First-principles data

Crystal	Symmetry	System	Theory	Remark	Surface energy [J/m²]
tetragonal WSi2(0 0 1) surface	-	3.9-Å-thick slab	CHGNet 0.3.0 (machine-learned potential)	-	0.83
Hg2AsI	R3m	(11-20) surface, 8.9 Å film	PET-OMAD-S (machine-learned potential)	-	0.08
TiPtSi2(1 0 0) surface	Pmn21, #31	5.3-Å-thick slab	PBE	doubtful: it includes the strain energy of another functional's geometry	1.79
TaNbN2(0 1 0) surface	Pmm2, #25	13.2-Å-thick slab	PET-OMat-S (machine-learned potential)	-	2.64
In2CO(11-20) surface	P3m1, #156	3.7-Å-thick slab	SevenNet-l3i5 (machine-learned potential)	-	0.81
TaNbW2Mo2(0 1 0) surface	Amm2, #38	9.0-Å-thick slab	SevenNet-0 (machine-learned potential)	-	2.48
wurtzite AlAs	P63mc	(10-10) surface, 6.9 Å film	PET-OMat-S (machine-learned potential)	-	0.62
IrRhZnGe(1 1 0) surface	F-43m, #216	6.5-Å-thick slab	PET-OMat-S (machine-learned potential)	-	1.07